Calculated properties

Within DFT (PBE), a free-standing 2D crystal of BiSbSnTe4 is found to have a unit-cell edge length a of 4.411 Å, an average nearest-neighbor distance ⟨dNN⟩ of 3.106 Å and a thickness excluding van der Waals radii of 11.23 Å.
Within DFT (PBE), La2O10Ti3Zn [#119] is found to have a unit-cell edge length a of 3.840 Å, a c-axis length of 27.40 Å, a D_calc of 5.316 g/cm³, an average nearest-neighbor distance ⟨dNN⟩ of 1.989 Å, a d_min(La–first shell) of 2.511 Å and a distance from lanthanum to the furthest atom in its first coordination sphere of 2.928 Å.
Within DFT (PBEsol), a free-standing 2D crystal of MoS4W (uniaxially strained by +0.8% along a shortest lattice vector) is found to have a unit-cell edge length a of 3.169 Å, a b-axis length of 5.436 Å, an average nearest-neighbor distance ⟨dNN⟩ of 2.392 Å, a thickness excluding van der Waals radii of 3.117 Å, a d_min(Mo–first shell) of 2.396 Å and a distance from molybdenum to the furthest atom in its first coordination sphere of 2.397 Å.
Within DFT (PBEsol), CoGe2Ni3Si2 [#6] (+2.25% isotropic strain within the (001) plane) is found to have a unit-cell edge length a of 5.403 Å, a b-axis length of 3.337 Å, a c-axis length of 5.600 Å, a D_calc of 7.178 g/cm³, an average nearest-neighbor distance ⟨dNN⟩ of 2.304 Å and a d_min(Ni–first shell) of 2.293 Å.